At the HSE06 level, oxygen-vacancy–hydrogen complex near the interface of an amorphous SiO₂ film on amorphous InGaZnO₄ (6.4 Å into the a-InGaZnO₄ from interface 1) (remark: one site in one model; a nearby site is lower; a lower state of another sort isn't counted; a lower structure may be missing; the passivant doesn't stay bonded at the defect; includes a wider rearrangement of the stack; an unsure charge correction; not checked against measurements) shows a reaction energy for defect passivation using H₂ molecules as source or sink of atoms, Fermi level at the middle of the amorphous InGaZnO₄ band gap (exothermic negative) of -2.75 eV.
At the rev-vdW-DF2 level, the Si-terminated HfSi(210) slab with CHC adsorbed (bulk axes b < c < a) shows a shortest C-Si distance (adsorbate C, surface Si) of 1.96 Å, a shortest C-Hf distance (adsorbate C, surface Hf) of 2.14 Å, an adsorbate C–C bond length of 1.42 Å and an intra-adsorbate C–H bond length of 1.10 Å.
At the r2SCAN+rVV10 level, Sr single atom on suspended monolayer h-BN containing a four-atom vacancy cluster (N + 3 nearest neighbours) (adatom at its binding site) (remark: this method missed its lab check) shows an atom-to-midplane distance of the sheet of 0.53 Å.
According to optB88-vdW//rev-vdW-DF2, the ZnF/W(110) adsorption system (remark: the same calculation in rev-vdW-DF2 missed its lab check; some starts fell apart, so it may be short-lived) has an E_f [reference phases: Zn(s), HF(g), H₂(g)] of -1.41 eV.
At the rev-vdW-DF2//r2SCAN+rVV10 level, the reaction Mg* + 2 Cl* + Hacnac(g) → Mg vacancy + MgCl(acnac)(g) + HCl(g) (acnac = 4-iminopent-2-en-2-olate) at a top Mg atom (originally bonded to 5 Cl) on MgCl2(10-14) (1.56 nm² cell) (remark: r2SCAN+rVV10 missed its lab check on which materials etch) shows an overall reaction energy per atom removed of 2.65 eV.
According to HSE06 on r2SCAN geometries, an O atom (neighbours Ga at 1.80 Å (which has 4 O), Ga at 1.89 Å (4 O), Ga at 2.22 Å (4 O); 2.21 Å from the defect) at an O vacancy (charge +1; the missing O was bonded to 3 Ga; nearest metals Ga at 1.5 Å, Ga at 1.8 Å, Ga at 2.3 Å, Ga at 3.2 Å and Ga at 3.3 Å) in non-crystalline Ga₂O₃ (remark: not checked against measurements; a learned potential made the glass; this form is never the stable one in HSE06) has a ¹⁷O a_iso of -54.8 MHz, an oxygen-17 principal hyperfine parameter A of smallest magnitude of -43.3 MHz, an intermediate-magnitude principal value of the ¹⁷O hyperfine tensor of -43.7 MHz and a largest-magnitude ¹⁷O A-tensor principal component of -77.3 MHz.
According to transition-state theory on ωB97M-V//r2SCAN+rVV10, SiH3Cl adsorbed on (110)-oriented silicon terminated with one hydrogen per topmost surface atom (1.25 nm² periodic slab model) (remark: not checked against measurements) has a decadic logarithm of the molecular desorption rate constant in s⁻¹ at 150 °C of 12.9.
At the r2SCAN+rVV10 level, one Al atom on free-standing pristine monolayer 1H-WSe2, at 2% biaxial tension (where it lands, in a periodic sheet of 81 atoms) (remark: the spin state depends on the k-mesh) shows a HOMO energy relative to the vacuum level on the atom's side of -3.93 eV and a lowest unoccupied eigenvalue aligned to the electrostatic vacuum potential on the atom's side of -3.85 eV.
At the PBEsol + Boltzmann transport with a constant mean free path level, B₂Ir₆Sn₅ [P6̄2m] (r2SCAN lattice parameters and atomic positions) (remark: not checked against measurements) shows an orbital magnetoresistance with the field perpendicular to the current (three-axis average, field × mean free path = 100 T nm) of 3.4 %, an orbital magnetoresistance with the field perpendicular to the current (three-axis average, field × mean free path = 1000 T nm) of 98 %, an orbital contribution to the longitudinal magnetoresistance at Bλ = 100 T nm, averaged over x, y and z of 1.9 % and an orbital contribution to the longitudinal magnetoresistance at Bλ = 1000 T nm, averaged over x, y and z of 31 %.
At the HSE06 level, Pt on Ga's site in wurtzite GaN [P63mc] (with the pure elements as reservoirs) (remark: a hybrid suits this metal reservoir poorly; not checked against measurements) shows an E_form at the VBM (q = -2) of 11.07 eV.
At the ωB97M-V//ωB97X-D3(BJ) level, the gas-phase dissociative ionization e⁻ + tBu-amd → CH3C(N)NC(CH3)3 + tBu⁺ + 2 e⁻ (parent molecule: the neutral radical of the N,N'-di-tert-butylacetamidinato ligand) (remark: not checked against measurements) shows a 0 K thermochemical threshold energy of 9.45 eV.
According to PBEsol, Ni-doped Σ5 (210)[001] symmetric tilt grain boundary in fcc Rh (occupying Rh lattice sites, 3.1 solutes per nm²) (remark: the functionals differ on the solute's moment) has a Ni solute magnetic moment of 0.00 Bohr magnetons.